According to DFT (PBEsol), Cd$_{2}$Mg$_{2}$Cs$_{4}$Sb$_{3}$As [Fmm2, No. 42] has a compression modulus of 19 GPa. According to r2SCAN+rVV10, Sn$_{2}$Zn$_{2}$Sr (100) [P2$_{1}$/m, No. 11] (18.7 Å thin film) has a vacuum work function of 3.67 eV. According to mBEEF, NiMoB$_{2}$ (010) [P2$_{1}$/m, No. 11] (9.1 Å thin film) has a density of states within about 0.2 eV of the Fermi energy of 0.334 states/eV per atom. At the DD-PBE0 level, Pt substituting for W in scheelite SrWO4 [I41/a] (25% Pt) shows a calculated largest E$_{g}$ near the Fermi energy of 3.229 eV, a calculated energy gap between occupied and unoccupied states of 3.229 eV, a net μ$_{spin}$ per cell of 2 μB and a highest spin moment of any atom of 0.556 μB. At the hybrid DFT (HSE06) level, the (110) surface of ScZr3Cu4 [P4/mmm] (9.1 Å film) shows a density of states within about 0.2 eV of the Fermi energy of 0.650 states/eV per atom. At the r2SCAN+SOC level, Cr substituting for Mo (site 4 of 5) in W3Mo5 [Pmm2] (10% Cr) shows a density of states within about 0.4 eV of the Fermi energy of 0.503 states/eV per atom. According to DFT (PBEsol), InKCs$_{2}$F$_{4}$ [Cm, No. 8] has a total (electronic + ionic) dielectric constant of 12.8. According to DFT (r2SCAN), VNbO$_{5}$ (100) [P4/nmm, No. 129] (10.2 Å thin film) has an electron affinity of 5.61 eV. According to r2SCAN+SOC, the (010) surface of Zr2Ta3Ge4 [P21/c] (6.9 Å film) has a vacuum work function of 3.65 eV. According to DFT (r2SCAN), PbIn$_{7}$O$_{12}$ [P$\bar{1}$, No. 2] (distant pair) (remark: doubtful) has an E$_{int}$ of the pair (< 0 for attraction) of -0.429 eV. According to PET-OMAD-S (machine-learned potential), Pd$_{4}$Sc$_{2}$LaMg [R$\bar{3}$m, No. 166] has a volume of 19.1 Å³ per atom. According to EAM (force field), FeNi7 [P-6m2] has an elastic modulus C$_{44}$ of 48.84 GPa and a ν$_{VRH}$ of 0.309.